Computed values

amorphous indium gallium zinc oxide with an atomic ratio of In:Ga:Zn = 5:1:6, O atom (bonded to 2 In and 2 Zn at 1.97 to 2.31 Å), pristine, quenched model 5 | DFT (r2SCAN) (remark: such values missed their lab check; a learned potential made the glass) | ¹⁷O quadrupolar coupling constant C_Q: -2.50 MHz | asymmetry parameter η of the electric field gradient tensor: 0.45
subsurface interstitial F under the Al-terminated θ-CuAl2(001) surface, 1.4 F atoms/nm², most stable site up to 2.15 Å deep | r2SCAN+rVV10 on rescaled rev-vdW-DF2 geometries (remark: the same calculation in rev-vdW-DF2 missed its lab check on pure metals) | ΔE_abs(F) vs. HF(g) − ½ H2(g) (< 0 exothermic): -0.36 eV
monoclinic hafnium(IV) oxide, Ag-on-Hf substitution (AgHf), charge 0, spin 1/2, about C1 symmetry, nucleus: Hf with 7 O at 2.04 to 2.25 Å, 3.48 Å from the atom with the most spin | DD-PBE0 on HSE06 geometries | Voronoi spin population of the atom: -0.001 electrons
the aqueous cleavage of the Si-N bond of Si(OSiH3)2(NH2)-NHSiH3 (a cluster model of silicon oxynitride) by H2PO4⁻, 3 further explicit waters, etchant at 1 mol/L, associative path | ωB97M-V/SMD//B3LYP-D4 (remark: this method missed its lab check; no saddle was found, so a constrained structure stands in for it) | electronic energy of the first transition state (Si-O bond formation) relative to the separated reactants: -38.1 kJ/mol
β-Si3N4(0001) slab with 6.0 NH2 and 6.0 NH surface sites per nm², reaction N-H* + SiMe(OMe)3 → N-SiMe(OMe)2* + MeOH (first ligand exchange), simulation box cross-sectional area: 1.50 nm2 | r2SCAN+rVV10 | Si–N interatomic distance for the new bond in the product structure: 1.69 Å
a-InGaZnO4 with 6.9 surface OH sites per nm², band of the antisymmetric Si-C stretch of CH3 bonded to Si (mixed with the rock of CH3 bonded to Si; 2 modes per cell) at the reacting site after the step O-H* + SiMe3(NMe2) → O-SiMe3* + HNMe2, computational cell 1.2 nm² in area | r2SCAN+rVV10 (remark: such values missed their lab check in r2SCAN+rVV10; one small patch, and a learned potential made the glass; the product may have lower forms) | lowest harmonic frequency in the band: 676 cm-1 | harmonic wavenumber of the highest mode in the band: 681 cm-1
interstitial H in amorphous In2O3 (in cells of 150 atoms), mean across sites | HISS + transition-state theory with r2SCAN prefactors (remark: a learned potential made the glass; not checked against measurements; in r2SCAN it would probably ionise first at most sites; a larger cell would probably lower r2SCAN's barrier at most sites) | common logarithm of the jump frequency in s⁻¹ for the lowest-barrier H migration step among metal cations, charge state -1, at 100 °C: 1.5 | common logarithm of the jump frequency in s⁻¹ for the lowest-barrier H migration step among metal cations, charge state -1, at 250 °C: 4.9 | common logarithm of the jump frequency in s⁻¹ for the lowest-barrier H migration step among metal cations, charge state -1, at 400 °C: 6.7
attack of H2O2 on the oxidized tin nitride surface model SnF3-NHSn(OH)3 in water that cleaves Sn–N and leaves O–O intact, explicit solvation by 3 further H2O, 1 mol dm⁻³ etchant, mechanism in which the metal first coordinates the new ligand | LC-ωPBE-D3(BJ)/SMD//B3LYP-D4 (remark: this method missed its lab check; the metal has fewer neighbors than in many solids, so may react far more easily than its film; the metal may hold too few waters; ωB97M-V's barriers on metals are below measured ones; forms with a further bridge, which can be much lower, were left out) | overall free-energy barrier ΔG‡ (25 °C, largest climb from the reactants or any earlier minimum): 88.6 kJ/mol | common logarithm of the transition-state theory (TST) rate per bond per second in 1 molar etchant at 25 °C: -2.7
α-cristobalite SiO2(101) surface with 4.9 single silanol groups per nm², band of the O-H stretch of weakly hydrogen-bonded OH bonded to Hf and Si (one mode per cell) at the reacting site after the step O-HfCl3* + MeOH → O-HfCl2(OMe)* + HCl (earlier: HfCl4 binds at O-H and loses Cl as HCl), computational cell 1.6 nm² in area | DFT (PBEsol) (remark: not checked against measurements; the product may have lower forms) | IR intensity per cell from the dynamic dipole normal to the surface: 2.9 km/mol
wurtzite GaN with Sr on 16.7% of the cation sites and Sn on 16.7% of the cation sites, stress-free, one quasi-random Ga32Sr8Sn8N48 cell | r2SCAN+rVV10 | density: 5.945 g cm⁻³
amorphous oxide of In and Ga in the atomic ratio 2:1, O atom (bonded to 2 In and 2 Ga; to 1 In and 2 Ga without the defect; 2.46 Å from the defect) at interstitial H (charge -1; as a hydroxyl; nearest metals Ga at 2.3 Å, Ga at 2.4 Å, In at 2.6 Å, In at 2.8 Å and Ga at 3.0 Å) | DFT (r2SCAN) (remark: not checked against measurements; a learned potential made the glass; it may ionize in a larger cell; metals trap two of the electrons, and in HSE06 such forms are almost never as stable as charge +1; includes a lasting rearrangement of the glass; without the cell's charged background, about 0.2 eV higher per unit of positive charge; with the core hole its sign may differ) | O 1s BE shift (initial state only) vs. mean O BE of the defect-free film: 0.15 eV | ΔE_B(O 1s, initial state) with respect to the same site in the defect-free cell: 0.01 eV
Ge-O bond cleavage in Ge(OH)3-OH by HF in aqueous solution, 3 extra explicit H2O, [etchant] = 1 M, associative pathway | ωB97M-V/SMD//B3LYP-D4 (remark: this method missed its lab check) | solvation part of ΔG_act (continuum model, T = 25 °C): 11.8 kJ/mol